β-Si3N4(0001) terminated with 6.0 NH2 and 6.0 NH groups per nm², reaction N-H* + Zr(NEtMe)4 → N-Zr(NEtMe)3* + HNEtMe (first ligand exchange), A = 1.50 nm² per surface cell by r²SCAN+rVV10 => net Bader charge of the reacting H atom at the saddle point 0.46 e, net Bader charge of the reacting Zr atom at the saddle point 2.41 e